DFT results

compound	symmetry	system	functional	remark	result
amorphous InGaZnO4 with 6.9×10¹⁴ OH/cm²	-	reaction O-H* + O-SiH2Cl* → (O)2SiH2* + HCl (later ligand exchange; following O-H* + SiH2Cl2 → O-SiH2Cl* + HCl; the grafted Si is bonded to one O of the surface), 1.16 nm² cell	rev-vdW-DF2//r²SCAN+rVV10	not checked against measurements; may be largely strain; one patch of a glass that a learned potential made	overall reaction energy, products separated 0.52 eV; ΔE_rxn (adsorbed products, before desorption) 0.15 eV; desorption energy of the gaseous product 0.37 eV
hexagonal Ru	P63/mmc	randomly placed interstitial O atoms, 12.0 per 100 lattice sites	r²SCAN on PBEsol geometries	-	approximate Ru share of the projected DOS at the Fermi level 98 %; approximate O share of the projected DOS at the Fermi level 2 %
SiH2(NEt2)2 adsorbed on amorphous SiO2 with 4.1 Si-CH3 per nm²	-	coverage 0.69 per nm², intact	r²SCAN+rVV10	one small patch, and a learned potential made the glass	closest nonbonded contact between adsorbate H and surface Si 2.89 Å
Si2Cl6 on the Si-terminated (111) surface of C54-phase TiSi2	-	-	detailed balance with unit sticking on r²SCAN+rVV10//rev-vdW-DF2	the same calculation in rev-vdW-DF2 missed its lab check on binding energies	lg(k_des/s⁻¹) at T = 200 °C 12.4; lg(k_des/s⁻¹) at T = 300 °C 13.1; lg(k_des/s⁻¹) at T = 400 °C 13.6
GaAs(100)-(2×2), ending in As dimers with one H each	-	etch step *AsH + HBr(g) → Br (on 2 Ga) + *AsH-H (HBr splitting its H-Br bond), 1.28 nm² cell	transition-state theory on HSE06-D3(BJ)//r²SCAN+rVV10	not checked against measurements	log10(rate/s⁻¹) per free site, from the gas at 1 Torr and 25 °C -3.0; log10(rate/s⁻¹) per free site, from the gas at 1 Torr and 250 °C -0.4; log10(rate/s⁻¹) per free site, from the gas at 1 Torr and 600 °C 1.1; log10 of the unimolecular rate constant in s⁻¹ at 25 °C, adsorbed state to transition state -0.6; log10 of the unimolecular rate constant in s⁻¹ at 250 °C, adsorbed state to transition state 5.1; log10 of the unimolecular rate constant in s⁻¹ at 600 °C, adsorbed state to transition state 8.2
bare (111) face of copper	-	(cyclopentadienyl)tris(dimethylamido)hafnium adsorbed on a full inhibitor layer of methanethiol (bound by MeSH → CH3S* + ½ H2; 6.1 per nm²), less one molecule per cell,, 1.48 nm² cell	transition-state theory on optB88-vdW//r²SCAN+rVV10	not checked against measurements; with estimated vibrations	Arrhenius E_des for intact molecular desorption at 250 °C 0.96 eV; common logarithm of k_des in s⁻¹ for the molecularly adsorbed species leaving intact at 150 °C 7.7; common logarithm of k_des in s⁻¹ for the molecularly adsorbed species leaving intact at 250 °C 9.9; common logarithm of k_des in s⁻¹ for the molecularly adsorbed species leaving intact at 350 °C 11.4
the gas-phase reaction Zn(C2H5)(dmap) → Zn(C2H5)(CH3) + CH3N(CH3)CH2CHO	-	dmap: 1-dimethylamino-2-propoxide	r²SCAN-D4//PBE0-D3(BJ)	not checked against measurements	heat of reaction, ΔH, at 298 K 158.7 kJ mol⁻¹
exit-channel complex of the gas-phase IrF6 + CH3 → IrF5 + CH3F abstraction	-	triplet	ωB97X-D3(BJ)	-	length of the Ir–F bond that is cleaved in the reaction 2.11 Å; Mayer bond index of the Ir-F bond that the reaction cleaves 0.30; r(C–F) for the bond made in the reaction 1.45 Å; bond order (Mayer) of the C–F bond formed on going from reactants to products 0.70
SiCl4 adsorbed on bare GaP(110)	-	coverage 0.80 per nm², intact	ωB97M-V//r²SCAN+rVV10	the same calculation in r2SCAN+rVV10 missed its lab check; at best metastable, as a reacted form is lower in r2SCAN+rVV10	adsorption energy (negative if bound) -0.61 eV
glassy SiO_x at x = 1.5 (Si44O66 structural model)	-	one H2O molecule, at one cell's lowest site, centred 2.77 Å from the nearest atom of the undisturbed glass, closest contact H to O 1.92 Å	r²SCAN on r²SCAN+rVV10 geometries	not checked against measurements; the glass is a bond-switching model	incorporation energy relative to the isolated gas species (negative if bound) -0.46 eV
polar orthorhombic (Pca21) ZrO2 with Ga on 3.12% of the cation sites and F on 1.56% of the anion sites	-	stress-free, one quasi-random Zr31GaO63F cell, uniform polarization reversal through the tetragonal structure	DFT-LDA	not checked against measurements	ferroelectric switching barrier 35.2 meV per formula unit; energy of the polarization-reversed state with respect to the starting state, for a fixed dopant arrangement 11.9 meV per formula unit; half the switched polarization along c 52.9 μC/cm2
hexagonal LuOs3B2	P6/mmm	r2SCAN structure	LAK	-	ρλ along the a axis at constant λ 14.7 ×10⁻¹⁶ Ω m²; c-axis ρ₀λ figure of merit in the constant-mean-free-path approximation 9.85 ×10⁻¹⁶ Ω m²; resistivity-mean free path product ρλ in the constant-λ approximation (from the orientationally averaged conductivity) 12.6 ×10⁻¹⁶ Ω m²